Simulation summary

crystal, space group, theory, remark, enthalpy of formation [eV per atom]
Ag3La2Pt4Zn, No. 21, DFT-HSE06, -, -0.70
Mo5V3, No. 229, DFT-HSE06, doubtful: it includes the strain energy of another functional's geometry, -0.14
Ga3Ir2Ti3, No. 189, AM05, doubtful: it includes the strain energy of another functional's geometry, -0.67
BaAg2SiS3Se, P1, DFT-HSE06, doubtful, -1.01
As3Cd2KZn2, No. 166, mBEEF, -, -0.27
Al2CaNiZn, No. 107, DFT-HSE06, -, -0.35
SnZr2, No. 194, r2SCAN+SOC, -, -0.54
HfS4Se4Sn3, No. 156, rev-vdW-DF2, doubtful: it includes the strain energy of another functional's geometry, -0.67
Na2O6TeTi, No. 225, DFT-PBEsol, -, -1.99
CdSe4Zn3, No. 25, DFT-PBEsol, -, -0.63
Ga2AlPAs2, I-4m2, SCAN+rVV10, -, -0.45
In4LaY, No. 216, WC, -, -0.46
LaSeCl, F-43m, DFT-HSE06, -, -2.40
stannite Cu2HgSiTe4, -, DFT-r2SCAN, -, -0.15
Cs2ThBr2I4, C2/m, DFT-PBEsol, -, -1.74
Hg3SSe2, No. 9, BEEF-vdW, -, -0.07
Zr4V4SiGe3, I4mm, DFT-r2SCAN, -, -0.77
Ag4CaLi2Sr5, No. 12, DFT-r2SCAN, -, -0.15
FeS2Tl, No. 12, DFT-r2SCAN, not the ground state; doubtful, -0.35
Al4S3Se3, No. 1, AM05, -, -0.87
In4PbS3, No. 139, DFT-r2SCAN, -, -0.41
ZnHgSe2, Cmmm, vdW-DF3-opt2, -, -0.33
Ga5In2Sb7, No. 160, AM05, doubtful: it includes the strain energy of another functional's geometry, -0.10
AsNbOs, No. 216, DFT-r2SCAN, -, -0.44